Calculated properties

| crystal | space group | case | method | largest displacement of a host atom [Å] |
|---|---|---|---|---|
| NbMoN$_2$ | Pmm2, #25 | neutral nitrogen self-interstitial ($\mathrm{N_{i}}$), simulation box of 32 atoms | r²SCAN | 0.634 |
| YNbO$_4$ | P2/c, #13 | neutral hydrogen in an interstitial position ($\mathrm{H_{i}}$), simulation box of 24 atoms | GGA-PBEsol | 0.220 |
| HfSeTe | P3m1, #156 | neutral oxygen in an interstitial position ($\mathrm{O_{i}}$), simulation box of 27 atoms | PBE+D3(BJ) | 1.021 |
| Mg8S4Se3Te | P3m1 | neutral S interstitial, 48-atom cell | r²SCAN | 1.161 |
| Hf5Si3 | P63/mcm | neutral H interstitial, 32-atom cell | GGA-PBE | 0.023 |
| ordered Ga$_{0.375}$Al$_{0.625}$As | P3m1, #156 | neutral oxygen in an interstitial position ($\mathrm{O_{i}}$), simulation box of 48 atoms | GGA-PBE | 0.592 |
| LuScSi$_2$O$_7$ | C2, #5 | neutral fluorine in an interstitial position ($\mathrm{F_{i}}$), simulation box of 33 atoms | GGA-PBE | 0.621 |
| InGaAlAs$_3$ | Imm2, #44 | neutral lithium in an interstitial position ($\mathrm{Li_{i}}$), simulation box of 30 atoms | r²SCAN | 0.076 |
| ordered ZnS$_{0.6}$Se$_{0.4}$ | Cm, #8 | neutral selenium self-interstitial ($\mathrm{Se_{i}}$), simulation box of 30 atoms | GGA-PBE | 1.212 |
| Rb$_2$SbCl$_6$ | Fm-3m, #225 | neutral oxygen in an interstitial position ($\mathrm{O_{i}}$), simulation box of 36 atoms | r²SCAN | 0.827 |
| hcp Pd | - | neutral boron in an interstitial position ($\mathrm{B_{i}}$), simulation box of 36 atoms | GGA-PBEsol | 0.090 |
| ScGe2SbTe5 | P3m1 | neutral O interstitial, 36-atom cell | rVV10 | 0.602 |